[r2SCAN+rVV10] SnAt2 in P63mc, No. 186: ΔHf = -0.64 eV/atom
[r²SCAN] B2Al3N4P in I-4m2, No. 119: unit-cell parameter a = 3.019 Å, cell length c = 21.46 Å, volumetric mass density = 3.220 g cm⁻³, mean nearest-neighbour distance = 1.822 Å
[GGA-PBEsol] ZrRuCoGa in P-42m, No. 111: net magnetization = 0.02 μB per atom
[SevenNet-0 (machine-learned potential)] Hf3ZrNi4Ga2Sb2 in C2, No. 5, ε_[001] = +2.4%, uniaxial: average volume per atom = 18.3 Å3/atom